- cubic BAs, Si–As defect pair (Si_B–As_B), net charge -1 e: r2SCAN (remark: such values missed their lab check; one k-point can split like atoms by about 0.3 eV) initial-state As 3d BE shift vs. pristine bulk (one atom, 1.3 Å from defect center) -0.91 eV, initial-state As 3d BE shift vs. pristine bulk (one atom, 2.0 Å from defect center) -1.16 eV, ΔEB(As 3d) relative to the perfect crystal (initial state, mean of 2 atoms 2.7 Å from the defect centre) -0.23 eV, initial-state ΔEB(As 3d), defective minus perfect crystal, for a single atom 3.0 Å from the defect centre (lower signed value of 2 site types there) -0.34 eV, initial-state chemical shift of the arsenic 3d binding energy, referenced to the perfect lattice, for the atom with the higher value of 2 distinct kinds lying 3.0 Å from the centre of the defect -0.24 eV, initial-state As 3d BE shift vs. pristine bulk (one atom, 3.5 Å from defect center) -0.62 eV
- CuAu-I ordered In0.5Ga0.5As, vacancy–Te defect pair (V_As–Te_As), (001) layers occupied alternately by In and Ga (in practice a mostly random solid solution), charge q = +2: r2SCAN (remark: such values missed their lab check; one k-point can split like atoms by about 0.3 eV) initial-state As 3d BE shift vs. pristine bulk (one atom, 3.4 Å from defect center) 0.53 eV, initial-state As 3d BE shift vs. pristine bulk (one atom, 3.6 Å from defect center) 0.28 eV, initial-state ΔEB(As 3d), defective minus perfect crystal, for a single atom 4.6 Å from the defect centre (lower signed value of 2 site types there) 0.30 eV, initial-state chemical shift of the arsenic 3d binding energy, referenced to the perfect lattice, for the atom with the higher value of 2 distinct kinds lying 4.6 Å from the centre of the defect 0.56 eV, initial-state As 3d BE shift vs. pristine bulk (one atom, 5.3 Å from defect center) 0.49 eV, ΔEB(As 3d) relative to the perfect crystal (initial state, mean of 2 atoms 5.4 Å from the defect centre) 0.53 eV
- GaAs, Sn–N defect pair (Sn_Ga–N_As), net charge -1 e: r2SCAN (remark: such values missed their lab check; one k-point can split like atoms by about 0.3 eV) ΔEB(As 3d) relative to the perfect crystal (initial state, mean of 3 atoms 3.6 Å from the defect centre) -0.37 eV, ΔEB(As 3d) relative to the perfect crystal (initial state, mean of 5 atoms 3.9 Å from the defect centre) -0.19 eV, ΔEB(As 3d) relative to the perfect crystal (initial state, mean of 3 atoms 4.6 Å from the defect centre) -0.29 eV